rh-In$_2$O$_3$
functional: r2SCANh
computed least direct gap: 2.68 eV
computed band gap with spin-orbit coupling: 2.68 eV
density: 7.31 g/cm³
energy above competing phases: 21 meV/atom
measured: optical gap = 3.7 eV (corundum (α)), density = 7.311 g/cm³ (hexagonal); In2O3 (Ia-3): band gap = 2.89 eV

AgAsIn$_2$S$_2$ [I-4m2, no. 119]
functional: HSE06
computed least direct gap: 0.80 eV

Sr3MoN4 [C2/c]
functional: HSE06
computed least direct gap: 3.01 eV

langasite-type Ca$_3$Ga$_3$O$_{14}$Si$_2$Ta
functional: HSE06
computed least direct gap: 5.99 eV
computed band gap with spin-orbit coupling: 5.87 eV
density: 4.60 g/cm³
energy above competing phases: -6 meV/atom
measured: density = 4.63 g/cm³ (langasite type, single crystal, 298 K)

MgCd2ZnTe4 [I-4]
functional: HSE06
computed least direct gap: 2.12 eV

rock-salt PbTe
functional: HSE06+D3
computed least direct gap: 1.02 eV
computed band gap with spin-orbit coupling: 0.00 eV
density: 8.52 g/cm³
energy above competing phases: -241 meV/atom
measured: smallest direct gap = 0.32 eV (rocksalt, 300 K), band gap = 0.29 eV (NaCl type, at L), density = 8.2 g/cm³ (altaite)

F$_6$Mn$_2$Sr [P-31m, no. 162]
functional: r2SCANh
computed least direct gap: 4.16 eV
computed band gap with spin-orbit coupling: 3.97 eV
density: 3.80 g/cm³
energy above competing phases: 37 meV/atom

AsS2 [C2/m]
functional: HSE06
computed least direct gap: 1.83 eV

BiSSbTe$_2$ [R3m, no. 160]
functional: r2SCAN+rVV10
computed least direct gap: 0.46 eV
computed band gap with spin-orbit coupling: 0.08 eV

cubic potassium zinc trifluoride
functional: HSE06
computed least direct gap: 7.86 eV
density: 3.95 g/cm³
energy above competing phases: -17 meV/atom
measured: density = 4.024 g/cm³ (cubic perovskite, 295 K, X-ray density)

Bi$_6$O$_8$S [R-3, no. 148]
functional: HSEsol
computed least direct gap: 3.20 eV
computed band gap with spin-orbit coupling: 2.62 eV
density: 8.65 g/cm³
energy above competing phases: 55 meV/atom

C$_4$N$_4$PtZn [P4$_2$/mcm, no. 132]
functional: HSE06
computed least direct gap: 5.58 eV